- gaseous Nb(NtBu)Cl2, name: (tert-butylimido)dichloroniobium: G0W0@ωB97X-D3(BJ)//ωB97X-D3(BJ) (remark: not checked against measurements) binding energy of the occupied level numbered 7 from the HOMO, degenerate sets counted once 13.0 eV, binding energy of the occupied level numbered 8 from the HOMO, degenerate sets counted once 13.0 eV, binding energy of the occupied level numbered 9 from the HOMO, degenerate sets counted once 13.3 eV, binding energy of the occupied level numbered 10 from the HOMO, degenerate sets counted once 13.3 eV, binding energy of the occupied level numbered 11 from the HOMO, degenerate sets counted once 14.2 eV, binding energy of the occupied level numbered 12 from the HOMO, degenerate sets counted once 15.6 eV
- CoCl2·OC4H8 → CoCl·OC4H8 + Cl, isolated molecules, thf: tetrahydrofuran: r2SCAN-D4//ωB97X-D3(BJ) (remark: not checked against measurements) bond strength (BDE, 0 K) 3.83 eV
- W(CO)6/H2O2 thermal ALD process for W on W(110), doses: 10 Pa for 2 s then 100 Pa for 10 s, with 5 s purges: a mean-field microkinetic model on rev-vdW-DF2 (worse than guessing on published processes) (remark: this model missed its lab check; the model has no sink for the precursor's carbon, so any that stays limits growth; saturation is unsure, as dense layers rebuild the surface; self-limited growth) net W loading per cycle at T = 400 °C 2.4 atoms/nm²
- initially pristine α-Al2O3(1-102) after substitution of 2 F for each of 0.8 O atoms per nm², reaction O(surface) + F2(g) → 2 F(surface) + 1/2 O2(g), A = 1.22 nm² per surface cell: rev-vdW-DF2//r2SCAN+rVV10 (remark: not checked against measurements) coverage-averaged reaction energy, 0 → this coverage -4.97 eV
- (101) surface of α-cristobalite SiO2 with a single-silanol density of 4.9 nm⁻², O atom (in a molecule with no bond to the surface; bonded to H and C; accepting 2 H bonds from O, donating an H bond to O) of intact adsorbed tBuOH, coverage 0.61 × 10¹⁴ cm⁻²: PBEsol ΔSCF on r2SCAN+rVV10 geometries (remark: its lab check passed, but had no case like this) E_B(O 1s) (adsorbate-free surface E_vac = 0, calibrated to one experimental line) 538.50 eV, binding energy offset of the oxygen 1s photoemission peak from the substrate's own peak 0.56 eV
- amorphous In-Ga-Zn-O (In:Ga:Zn = 1:1:4), O atom (bonded to 4 Zn; 3.45 Å from the defect) at an O vacancy (charge 0; the missing O was bonded to 1 Ga and 2 Zn; nearest metals Ga at 1.5 Å, Zn at 1.7 Å, Zn at 2.2 Å, Zn at 3.1 Å and Zn at 3.2 Å): LAK on r2SCAN geometries (remark: such values missed their lab check; a learned potential made the glass; the sign means little, as η is near 1) ¹⁷O QCC (C_Q) -1.30 MHz
- silicon vacancy close to the Si(001)/Al2O3 interface, 0.2 Å into the Si from interface 1, the upper (001) face of Si against Al2O3, at a site bonded to 2 O + 2 Si: HISS (remark: one site in one model; one charge is only metastable; includes a wider rearrangement of the stack; its rebonding leaves an atom further out short of a bond; not converged with the cell's size; the same calculation in HSE06 missed its lab check) trap energy E_T − E_V for the 0/-1 transition, referenced to the Si valence band 2.01 eV
- unsupported 8-cation-layer (011) slab cleaved from ferroelectric o-HfO2 (Pca21), polar axis ∥ c, surface O-to-Cl exchange (2 Cl per O) at a coverage of 1 exchanged O per 37 Å² on each face: one-shot HSE06 on r2SCAN+rVV10 orbitals and geometries (remark: not checked against measurements; the bare film is only metastable; it may have no barrier to the lower form; only metastable) ionization potential change ΔI compared with the bare slab (bulk valence band top to vacuum level, both faces averaged) 2.39 eV
- the second intermediate in the aqueous cleavage of the Ge-Ge bond of Ge(OH)3-GeH3 (a cluster model of germanium) by water (helped by H3PO4), 3 further explicit waters, etchant at 1 mol/L, associative path; at this point: adduct: B3LYP-D4/C-PCM germanium–germanium separation along the bond to the leaving group 2.464 Å
- O vacancy with 2 N in place of 2 O beside it near the interface of Al2O3 on Al0.25Ga0.75N(0001), depth 0.8 Å in a-Al2O3 from interface 1 with the Ga face (0001) of Al0.25Ga0.75N: HSE06 (remark: one site in one model) net spin magnetic moment in charge state -1 1 μ_B, highest Hirshfeld atomic spin density, on Ga, q = -1 0.39 μ_B
- V/Rh(111) (single adatom): r2SCAN+rVV10 (remark: this method missed its lab check on metal adatoms; the slab's magnetism may be an artefact) adsorption energy relative to the free atom (negative = bound) -4.942 eV
- cubic yttria, Sn(Y) center, 6-coordinate Y site, mean Y–O bond length 2.28 Å, spin-only moments 1 μB (charge -2) and 0 μB (charge -3): HSE06 (remark: one charge is never the lowest (negative U); such values missed their lab check) relaxation energy in charge state -2, from the equilibrium geometry of charge state -3 0.89 eV, Huang-Rhys parameter for charge state -2, from the relaxed geometry of charge state -3 23, 1D effective phonon energy ħΩ, charge -2, -2/-3 CCD 31 meV, relaxation energy in charge state -3, from the equilibrium geometry of charge state -2 0.89 eV, Huang-Rhys parameter for charge state -3, from the relaxed geometry of charge state -2 23, 1D effective phonon energy ħΩ, charge -3, -2/-3 CCD 31 meV
- monoclinic ZrO2 (space group P21/c), Al on Zr's site next to Cl on O's site, charge -1, spin 1/2, on the O site with 3 Zr at a mean 2.09 Å, about C1 symmetry, nucleus: Zr with 7 O at 2.05 to 2.31 Å, 5.65 Å from the atom with the most spin: PBEsol on HSE06 geometries (remark: not checked against measurements) C_Q(⁹¹Zr) -25.2 MHz
- Σ7(321)[-111] symmetric tilt GB of CsCl-type NiAl with Co replacing Ni, with 1.09 solute atoms per square nanometre: PBEsol (remark: the functionals differ on the solute's moment) Co solute magnetic moment 0.00 μ_B
- an extra Ti atom in fluorosilicate glass (SiOF) with 7% F, charge 0, mean over cells: r2SCAN+rVV10 on r2SCAN geometries (remark: not checked against measurements; the glass is a bond-switching model; charge or spin leaves the guest in some cells; a lower path may be missing) ΔE‡ for 10 Å migration from the lowest-energy site 2.21 eV
- Si (silicon), As(Si)-Se(Si) associate, charge 0, spin 1/2, about C3v symmetry, nucleus: Si with 4 Si at 2.36 Å, 5.81 Å from the atom with the most spin, mean of 6 alike: HSE06 (remark: probably depends on the cell's size) integrated spin magnetization in the atom's Voronoi volume 0.008 electrons, s-orbital spin population in the atom's PAW sphere 0.002 electrons, p-projected spin magnetization within the atom's PAW sphere 0.001 electrons
- a-InGaZnO4 surface at a coverage of 6.9 OH/nm², band of the O-H stretch of hydrogen-bonded OH bonded to Ga (one mode per cell) at the reacting site before the step O-ZrCl3* + H2O → O-ZrCl2(OH)* + HCl (earlier: ZrCl4 binds at O-H and loses Cl as HCl), A_cell = 1.2 nm²: PBEsol (remark: not checked against measurements; one small patch, and a learned potential made the glass; other bonds also changed, which the equation doesn't show; rough, from few k-points) I_IR per cell (in-plane, x + y) 650 km/mol
- amorphous Si4O5N2, reaction Si-N + H2 → Si-H + H-N of one molecule with one Si-N bond, at one 1.8 Å bond picked for a low transition state, with the attacked Si bonded to 3 N and 1 O, and the leaving N to 3 Si at angles of 88° and 129° to the bond: r2SCAN+rVV10 (remark: barely checked against measurements; a learned potential made the glass; probably about 0.2 eV too low, to judge by coupled cluster on molecules) transition state energy E_TS (referenced to the free gas and pristine glass) 1.39 eV, activation energy E_a from the lowest-energy pre-reaction state at the bond 1.51 eV
- (0001) face of beta-Si3N4 carrying 6.0 OH sites and 6.0 NH sites per nm², band of the Si-O stretch of OH bonded to Si (one mode per cell) at the reacting site after the step O-H* + SiMe3(NMe2) → O-SiMe3* + HNMe2, A_cell = 1.5 nm²: r2SCAN+rVV10 (remark: such values missed their lab check in r2SCAN+rVV10; the product may have lower forms) harmonic vibrational wavenumber ν̃ 918 cm-1, harmonic freq. (deuterated, H → D) 915 cm-1
- hydroxylated h-La2O3(0001) with 10.0 OH nm⁻², Ti atom (in Cl3Ti; bonded to 3 Cl, and to 3 O of the surface) of the adsorbed product of the step O-H* + TiCl4 → O-TiCl3* + HCl, coverage 0.83 × 10¹⁴ cm⁻²: r2SCAN on r2SCAN+rVV10 geometries (remark: one of several forms of this termination; the surface is metastable, as it has a lower form; the product may have lower forms; a little less sure, as it converged slowly) final-state Bader charge of Ti, including the core-hole charge 1.93 e, ΔN_Bader of the adsorbate (core-hole state minus ground state, overestimates charge transfer) 0.74
- reaction iPr-amd* → CH3CH(CH2)NC(CH3)NCH(CH3)CH3* + H* on Ni/Si-terminated NiSi(010) (axes b < a < c), iPr-amd: N,N'-diisopropylacetamidinate: harmonic transition-state theory on r2SCAN+rVV10//rev-vdW-DF2 (remark: the same calculation in rev-vdW-DF2 missed its lab check on barriers) log10 of the forward rate constant in s⁻¹ at 200 °C 3.0, log10 of the forward rate constant in s⁻¹ at 300 °C 4.6, log10 of the forward rate constant in s⁻¹ at 400 °C 5.8, base-10 logarithm of the per-site reverse rate constant in s⁻¹ at 300 °C and unit coverages -1.4
- α-quartz germania, N(O)-P(Ge) associate, charge 0, C1 symmetry, local vibrational mode: the 5th highest of 7, in a phonon gap: r2SCAN (remark: its lab check passed, but had no case like this) change in harmonic vibrational frequency on ¹⁵N labelling of the ¹⁴N atom of the defect -1.8 cm-1, ¹⁶O → ¹⁸O isotope shift of the harmonic frequency for an O atom 1.58 Å from the defect P atom -8.7 cm-1
- amorphous In-Ga-Zn oxide (In:Ga:Zn = 2:1:3), O atom (bonded to 3 In; 2.99 Å from the defect) at an O vacancy with one H 3.7 Å away (charge +1; as H on metal; the missing O was bonded to 3 In and 2 Zn; the metals nearest to the vacant site are Zn at 2.2 Å, In at 2.2 Å, In at 2.3 Å, In at 2.5 Å and Zn at 2.5 Å): r2SCAN (remark: such values missed their lab check; a learned potential made the glass) ¹⁷O QCC (C_Q) 5.35 MHz, quadrupolar asymmetry 0.57
- Al3Ir (space group P63/mmc, no. 194), freestanding (0001) thin film (t = 3.1 nm), atomic layers: 24, termination: Al on both faces, as-cut spacing to next Al/Ir layer: 1.32 Å: r2SCAN (remark: magnetic here, unlike the bulk, perhaps spuriously) electronic density of states at the Fermi energy, N(E_F) 0.202 states/(eV atom)